We ran LAK with a full core hole on r2SCAN geometries on an O atom (neighbours Ga at 1.90 Å (which has 4 O), Ga at 1.90 Å (4 O), Zn at 2.00 Å (4 O), Zn at 2.15 Å (4 O)) in amorphous In-Ga-Zn oxide (In:Ga:Zn = 2:3:1) (defect-free, quenched sample 8, 1 eV broadening, energy scale calibrated to ZnO's measured peak) (remark: not checked against measurements; a learned potential made the glass) and found that its O K-edge σ_abs at peak 1 of 2 is 1.30 Mb and its O K-edge XAS peak cross-section (peak 2 of 2) is 0.73 Mb. We ran LAK with a full core hole on r2SCAN geometries on an O atom (neighbours Ga at 1.83 Å (which has 4 O), Zn at 1.92 Å (4 O), In at 2.09 Å (6 O)) in amorphous In-Ga-Zn oxide (In:Ga:Zn = 1:1:4) (defect-free, quenched sample 6, 1 eV broadening, energy scale calibrated to ZnO's measured peak) (remark: not checked against measurements; a learned potential made the glass) and found that its O K-edge σ_abs at peak 1 of 2 is 1.10 Mb and its O K-edge XAS peak cross-section (peak 2 of 2) is 0.59 Mb. When an O atom (neighbours In at 2.06 Å (which has 5 O), In at 2.16 Å (5 O), In at 2.32 Å (6 O); 2.36 Å from the defect) at an O vacancy (charge +2; the missing O was bonded to 4 In; nearest metals In at 2.1 Å, In at 2.2 Å, In at 2.4 Å, In at 2.8 Å and In at 3.6 Å) in a-In-Zn-O (cation ratio In:Zn = 5:1) (1 eV broadening, energy scale calibrated to ZnO's measured peak) is calculated with LAK with a full core hole on r2SCAN geometries (remark: not checked against measurements; a learned potential made the glass), the O K-edge σ_abs at peak 1 of 4 is 0.80 Mb, the O K-edge XAS peak cross-section (peak 2 of 4) is 0.63 Mb, the σ_peak (O K-edge XAS, peak 3 of 4) is 0.43 Mb and the σ_peak (O K-edge, peak 4 of 4) is 0.42 Mb. When an O atom (neighbours Ga at 1.86 Å (which has 4 O), In at 2.17 Å (5 O), In at 2.22 Å (7 O), In at 2.41 Å (7 O)) in a-In-Ga-O (cation ratio In:Ga = 2:1) (defect-free, quenched sample 4, 1 eV broadening, energy scale calibrated to ZnO's measured peak) is calculated with LAK with a full core hole on r2SCAN geometries (remark: not checked against measurements; a learned potential made the glass), the O K-edge σ_abs at peak 1 of 2 is 1.15 Mb and the O K-edge XAS peak cross-section (peak 2 of 2) is 1.01 Mb. When an O atom (neighbours Ga at 1.83 Å (which has 4 O), Ga at 1.87 Å (4 O), Zn at 2.00 Å (4 O)) in a-Ga-Zn-O (cation ratio Ga:Zn = 2:1) (defect-free, quenched sample 5, 1 eV broadening, energy scale calibrated to ZnO's measured peak) is calculated with r2SCAN with half a core hole (remark: not checked against measurements; a learned potential made the glass), the O K-edge σ_abs at peak 1 of 4 is 1.21 Mb, the O K-edge XAS peak cross-section (peak 2 of 4) is 1.44 Mb, the σ_peak (O K-edge XAS, peak 3 of 4) is 0.69 Mb and the σ_peak (O K-edge, peak 4 of 4) is 0.42 Mb. We ran r2SCAN with a full core hole on an O atom (of a hydroxyl; neighbours Ga at 1.87 Å (which has 4 O), Zn at 2.08 Å (4 O), Zn at 2.20 Å (4 O); H at 0.974 Å; 0.97 Å from the defect) at interstitial H (charge +1; as a hydroxyl; nearest metals Zn at 2.5 Å, Ga at 2.5 Å, Zn at 2.6 Å, Zn at 2.9 Å and Zn at 3.1 Å) in amorphous Ga-Zn oxide (Ga:Zn = 1:2) (1 eV broadening, energy scale calibrated to ZnO's measured peak) (remark: not checked against measurements; a learned potential made the glass) and found that its O K-edge σ_abs at peak 1 of 2 is 1.45 Mb and its O K-edge XAS peak cross-section (peak 2 of 2) is 1.15 Mb. When an O atom (neighbours Ga at 1.85 Å (which has 5 O), Ga at 1.87 Å (4 O), In at 2.19 Å (5 O)) in low-density amorphous InGaZnO4 (5.53 g/cm³) (defect-free, quenched sample 5, 1 eV broadening, energy scale calibrated to ZnO's measured peak) is calculated with r2SCAN with a full core hole (remark: not checked against measurements; a learned potential made the glass), the O K-edge σ_abs at peak 1 of 4 is 0.94 Mb, the O K-edge XAS peak cross-section (peak 2 of 4) is 1.05 Mb, the σ_peak (O K-edge XAS, peak 3 of 4) is 0.58 Mb and the σ_peak (O K-edge, peak 4 of 4) is 0.50 Mb. When an O atom (neighbours Zn at 1.96 Å (which has 5 O), In at 2.07 Å (5 O), In at 2.25 Å (6 O), In at 2.30 Å (6 O)) in a-In-Zn-O (cation ratio In:Zn = 2:1) (defect-free, quenched sample 5, 1 eV broadening, energy scale calibrated to ZnO's measured peak) is calculated with r2SCAN with half a core hole (remark: not checked against measurements; a learned potential made the glass), the O K-edge σ_abs at peak 1 of 4 is 0.99 Mb, the O K-edge XAS peak cross-section (peak 2 of 4) is 0.94 Mb, the σ_peak (O K-edge XAS, peak 3 of 4) is 0.50 Mb and the σ_peak (O K-edge, peak 4 of 4) is 0.43 Mb. We ran r2SCAN with a full core hole on an O atom (neighbours Ga at 1.81 Å (which has 4 O), Zn at 1.85 Å (4 O), Zn at 1.91 Å (4 O)) in a-Ga-Zn-O (cation ratio Ga:Zn = 1:1) (defect-free, quenched sample 8, 1 eV broadening, energy scale calibrated to ZnO's measured peak) (remark: not checked against measurements; a learned potential made the glass) and found that its O K-edge σ_abs at peak 1 of 3 is 1.12 Mb, its O K-edge XAS peak cross-section (peak 2 of 3) is 0.59 Mb and its σ_peak (O K-edge XAS, peak 3 of 3) is 0.50 Mb. We ran r2SCAN with a full core hole on an O atom (neighbours Zn at 1.92 Å (which has 4 O), Zn at 1.93 Å (4 O), Zn at 1.98 Å (4 O), Zn at 2.11 Å (5 O)) in a-In-Zn-O (cation ratio In:Zn = 1:5) (defect-free, quenched sample 6, 1 eV broadening, energy scale calibrated to ZnO's measured peak) (remark: not checked against measurements; a learned potential made the glass) and found that its O K-edge σ_abs at peak 1 of 4 is 0.87 Mb, its O K-edge XAS peak cross-section (peak 2 of 4) is 0.84 Mb, its σ_peak (O K-edge XAS, peak 3 of 4) is 0.62 Mb and its σ_peak (O K-edge, peak 4 of 4) is 0.38 Mb. We ran r2SCAN with a full core hole on an O atom (neighbours Ga at 1.86 Å (which has 4 O), Ga at 1.87 Å (4 O), Zn at 2.32 Å (5 O), In at 2.42 Å (4 O); 3.23 Å from the defect) at an O vacancy (charge 0; the missing O was bonded to 1 In and 1 Ga; nearest metals Ga at 1.6 Å, In at 1.7 Å, Ga at 2.8 Å, Zn at 3.0 Å and Ga at 3.7 Å) in amorphous indium gallium zinc oxide with an atomic ratio of In:Ga:Zn = 1:4:1 (1 eV broadening, energy scale calibrated to ZnO's measured peak) (remark: not checked against measurements; a learned potential made the glass) and found that its O K-edge σ_abs at peak 1 of 2 is 1.28 Mb and its O K-edge XAS peak cross-section (peak 2 of 2) is 1.05 Mb. We ran r2SCAN with a full core hole on an O atom (neighbours Ga at 1.83 Å (which has 4 O), In at 2.10 Å (6 O), In at 2.21 Å (6 O)) in amorphous indium gallium zinc oxide with an atomic ratio of In:Ga:Zn = 2:1:1 (defect-free, quenched sample 5, 1 eV broadening, energy scale calibrated to ZnO's measured peak) (remark: not checked against measurements; a learned potential made the glass) and found that its O K-edge σ_abs at peak 1 of 3 is 1.28 Mb, its O K-edge XAS peak cross-section (peak 2 of 3) is 0.67 Mb and its σ_peak (O K-edge XAS, peak 3 of 3) is 0.51 Mb. We ran r2SCAN with a full core hole on an O atom (neighbours Ga at 1.82 Å (which has 4 O), In at 2.15 Å (6 O), In at 2.35 Å (6 O), In at 2.52 Å (7 O)) in amorphous indium gallium zinc oxide with an atomic ratio of In:Ga:Zn = 3:2:1 (defect-free, quenched sample 4, 1 eV broadening, energy scale calibrated to ZnO's measured peak) (remark: not checked against measurements; a learned potential made the glass) and found that its O K-edge σ_abs at peak 1 of 3 is 1.20 Mb, its O K-edge XAS peak cross-section (peak 2 of 3) is 0.65 Mb and its σ_peak (O K-edge XAS, peak 3 of 3) is 0.54 Mb. When an O atom (neighbours Ga at 1.86 Å (which has 4 O), Ga at 2.12 Å (5 O), In at 2.18 Å (6 O), In at 2.20 Å (6 O)) in a-In-Ga-O (cation ratio In:Ga = 1:2) (defect-free, quenched sample 1, 1 eV broadening, energy scale calibrated to ZnO's measured peak) is calculated with r2SCAN with a full core hole (remark: not checked against measurements; a learned potential made the glass), the O K-edge σ_abs at peak 1 of 3 is 1.44 Mb, the O K-edge XAS peak cross-section (peak 2 of 3) is 0.70 Mb and the σ_peak (O K-edge XAS, peak 3 of 3) is 0.51 Mb. When an O atom (of a hydroxyl; neighbours Zn at 2.01 Å (which has 4 O), Zn at 2.01 Å (4 O), Zn at 2.04 Å (4 O); H at 0.977 Å; 0.98 Å from the defect) at interstitial H (charge +1; as a hydroxyl; nearest metals Zn at 2.4 Å, Zn at 2.5 Å, Zn at 2.6 Å, Zn at 2.6 Å and Ga at 2.8 Å) in amorphous Ga-Zn oxide (Ga:Zn = 1:5) (1 eV broadening, energy scale calibrated to ZnO's measured peak) is calculated with LAK with a full core hole on r2SCAN geometries (remark: not checked against measurements; a learned potential made the glass), the O K-edge σ_abs at peak 1 of 2 is 1.09 Mb and the O K-edge XAS peak cross-section (peak 2 of 2) is 1.60 Mb. We ran r2SCAN with a full core hole on an O atom (neighbours Ga at 1.86 Å (which has 5 O), Ga at 1.90 Å (5 O), Zn at 2.02 Å (5 O)) in amorphous indium gallium zinc oxide with an atomic ratio of In:Ga:Zn = 2:2:1 (defect-free, quenched sample 5, 1 eV broadening, energy scale calibrated to ZnO's measured peak) (remark: not checked against measurements; a learned potential made the glass) and found that its O K-edge σ_abs at peak 1 of 4 is 1.21 Mb, its O K-edge XAS peak cross-section (peak 2 of 4) is 0.83 Mb, its σ_peak (O K-edge XAS, peak 3 of 4) is 0.61 Mb and its σ_peak (O K-edge, peak 4 of 4) is 0.49 Mb. We ran LAK with a full core hole on r2SCAN geometries on an O atom (neighbours In at 2.17 Å (which has 5 O), In at 2.19 Å (5 O), In at 2.26 Å (4 O), In at 2.32 Å (5 O); 2.41 Å from the defect) at an O vacancy (charge 0; the missing O was bonded to 3 In; nearest metals In at 1.6 Å, In at 1.8 Å, In at 2.3 Å, Ga at 3.6 Å and In at 3.8 Å) in a-In-Ga-O (cation ratio In:Ga = 3:1) (1 eV broadening, energy scale calibrated to ZnO's measured peak) (remark: not checked against measurements; a learned potential made the glass) and found that its O K-edge σ_abs at peak 1 of 5 is 1.17 Mb, its O K-edge XAS peak cross-section (peak 2 of 5) is 0.73 Mb, its σ_peak (O K-edge XAS, peak 3 of 5) is 0.59 Mb, its σ_peak (O K-edge, peak 4 of 5) is 0.38 Mb and its σ_peak (O K-edge, peak 5 of 5) is 0.38 Mb. When an O atom (neighbours Zn at 1.85 Å (which has 4 O), Zn at 1.87 Å (4 O), Zn at 1.89 Å (4 O)) in amorphous In-Zn oxide (In:Zn = 1:3) (defect-free, quenched sample 6, 1 eV broadening, energy scale calibrated to ZnO's measured peak) is calculated with r2SCAN with half a core hole (remark: not checked against measurements; a learned potential made the glass), the O K-edge σ_abs at peak 1 of 3 is 0.99 Mb, the O K-edge XAS peak cross-section (peak 2 of 3) is 0.84 Mb and the σ_peak (O K-edge XAS, peak 3 of 3) is 0.67 Mb. When an O atom (neighbours Zn at 1.95 Å (which has 4 O), In at 2.09 Å (6 O), Zn at 2.18 Å (5 O), In at 2.19 Å (5 O)) in amorphous In-Zn oxide (In:Zn = 1:2) (defect-free, quenched sample 4, 1 eV broadening, energy scale calibrated to ZnO's measured peak) is calculated with r2SCAN with half a core hole (remark: not checked against measurements; a learned potential made the glass), the O K-edge σ_abs at peak 1 of 3 is 0.89 Mb, the O K-edge XAS peak cross-section (peak 2 of 3) is 0.97 Mb and the σ_peak (O K-edge XAS, peak 3 of 3) is 0.41 Mb. We ran r2SCAN with half a core hole on an O atom (neighbours Ga at 1.83 Å (which has 4 O), Zn at 1.98 Å (4 O), In at 2.25 Å (5 O)) in amorphous indium gallium zinc oxide with an atomic ratio of In:Ga:Zn = 2:1:2 (defect-free, quenched sample 7, 1 eV broadening, energy scale calibrated to ZnO's measured peak) (remark: not checked against measurements; a learned potential made the glass) and found that its O K-edge σ_abs at peak 1 of 3 is 0.89 Mb, its O K-edge XAS peak cross-section (peak 2 of 3) is 1.28 Mb and its σ_peak (O K-edge XAS, peak 3 of 3) is 0.58 Mb. When an O atom (neighbours Zn at 2.02 Å (which has 5 O), In at 2.12 Å (6 O), In at 2.12 Å (5 O), In at 2.33 Å (6 O)) in amorphous In-Ga-Zn oxide (In:Ga:Zn = 10:1:1) (defect-free, quenched sample 5, 1 eV broadening, energy scale calibrated to ZnO's measured peak) is calculated with r2SCAN with a full core hole (remark: not checked against measurements; a learned potential made the glass), the O K-edge σ_abs at peak 1 of 3 is 0.77 Mb, the O K-edge XAS peak cross-section (peak 2 of 3) is 1.01 Mb and the σ_peak (O K-edge XAS, peak 3 of 3) is 0.34 Mb. When an O atom (neighbours Ga at 1.93 Å (which has 5 O), Zn at 1.96 Å (4 O), Zn at 2.07 Å (5 O), In at 2.30 Å (6 O)) in amorphous indium gallium zinc oxide with an atomic ratio of In:Ga:Zn = 2:1:3 (defect-free, quenched sample 5, 1 eV broadening, energy scale calibrated to ZnO's measured peak) is calculated with LAK with a full core hole on r2SCAN geometries (remark: not checked against measurements; a learned potential made the glass), the O K-edge σ_abs at peak 1 of 4 is 0.96 Mb, the O K-edge XAS peak cross-section (peak 2 of 4) is 0.74 Mb, the σ_peak (O K-edge XAS, peak 3 of 4) is 0.69 Mb and the σ_peak (O K-edge, peak 4 of 4) is 0.43 Mb. We ran r2SCAN with a full core hole on an O atom (neighbours Ga at 1.89 Å (which has 4 O), Ga at 1.92 Å (4 O), In at 2.25 Å (5 O), In at 2.53 Å (5 O); 2.51 Å from the defect) at an O vacancy (charge +2; the missing O was bonded to 1 In and 3 Ga; nearest metals In at 2.0 Å, Ga at 2.2 Å, Ga at 2.4 Å, Ga at 2.8 Å and Ga at 3.3 Å) in amorphous In-Ga oxide (In:Ga = 1:5) (1 eV broadening, energy scale calibrated to ZnO's measured peak) (remark: not checked against measurements; a learned potential made the glass; includes a lasting rearrangement of the glass) and found that its O K-edge σ_abs at peak 1 of 3 is 1.29 Mb, its O K-edge XAS peak cross-section (peak 2 of 3) is 0.77 Mb and its σ_peak (O K-edge XAS, peak 3 of 3) is 0.70 Mb. When an O atom (of a hydroxyl; neighbours Ga at 1.98 Å (which has 5 O), In at 2.03 Å (4 O); H at 0.990 Å; 0.99 Å from the defect) at interstitial H (charge +1; as a hydroxyl; nearest metals In at 2.4 Å, Ga at 2.4 Å, Ga at 2.5 Å, In at 2.6 Å and In at 3.8 Å) in a-In-Ga-O (cation ratio In:Ga = 1:1) (1 eV broadening, energy scale calibrated to ZnO's measured peak) is calculated with r2SCAN with a full core hole (remark: not checked against measurements; a learned potential made the glass), the O K-edge σ_abs at peak 1 of 3 is 1.12 Mb, the O K-edge XAS peak cross-section (peak 2 of 3) is 0.64 Mb and the σ_peak (O K-edge XAS, peak 3 of 3) is 0.74 Mb.